* bare (1̄11) surface of monoclinic ZrO₂, Al atom (bonded to 3 C, and to O of the surface) of intact adsorbed AlEt3, surface coverage 0.75 nm⁻²: r2SCAN ΔSCF on r2SCAN+rVV10 geometries (remark: not checked against measurements) ΔBE(Al 2p3/2) relative to Al bound to 3 C in TEAl vapor -1.72 eV, initial-state part of the Al 2p3/2 shift (relative to Al bonded to 3 C in gaseous AlEt3) -0.38 eV, final-state (screening) part of the Al 2p3/2 shift (relative to Al bonded to 3 C in gaseous AlEt3) -1.34 eV
* hexagonal La₂O₃(0001) hydroxylated to 10.0 OH groups/nm², Al atom (in C3H7AlO; bonded to O, and to 3 O of the surface) of the adsorbed product of the step O-H* + O-AlMe(OiPr)* → (O)2Al(OiPr)* + CH4 (earlier: AlMe2(OiPr) monomer binds at O-H and loses Me as CH4), surface coverage 0.83 nm⁻²: HSE06 ΔSCF on r2SCAN+rVV10 geometries (remark: not checked against measurements; one of several forms of this termination; the surface is metastable, as it has a lower form; the product may have lower forms; a little less sure, as it converged slowly) Al 2p3/2 BE shift from Al coordinated to O and 2 C in dimethylaluminum isopropoxide (DMAI) vapor -2.89 eV
* amorphous Al2O3 with 7.2 F per nm², surface Al atom (bonded to F and 4 O, and to N of the adsorbate; 1.7 Å below the adsorbate-free surface's top heavy atom) beside intact adsorbed SiMe2(NMe2)2, coverage 0.90 per nm²: PBEsol ΔSCF on r2SCAN+rVV10 geometries (remark: its lab check passed, but had no case like this; one small patch, and a learned potential made the glass; the surface is metastable, as it has a lower form) E_B(Al 2p3/2) − E_B(substrate Al 2p3/2) 0.51 eV
* clean (101) face of TiO₂ in the anatase structure, Al atom (bonded to 3 C, and to O of the surface) of intact adsorbed AlMe3, surface coverage 0.86 nm⁻²: PBEsol ΔSCF on r2SCAN+rVV10 geometries (remark: not checked against measurements) Al 2p3/2 core-level shift vs. Al bonded to 3 C in gas-phase Al(CH3)3 -1.63 eV